r2SCAN run on cobalt metal, (0001)-oriented film, about 8 Å thick, with Pd for the outermost Co finished: magnetic moment = 1.11 μB/atom
PBEsol run on Ga3AlSbPAs2 (Pm, No. 6) (remark: doubtful) finished: hole effective mass (harmonic mean over directions) = 0.291 m0
PBE run on Sr4PdPb (Pmn21), (100) surface, 8.0 Å film finished: density of electronic states g(E) within roughly 0.2 eV on either side of the Fermi level = 0.513 states/eV per atom
PBE run on TiSiTaC3 (Imm2, No. 44) finished: density of electronic states g(E) within roughly 0.4 eV on either side of the Fermi level = 0.364 states/eV per atom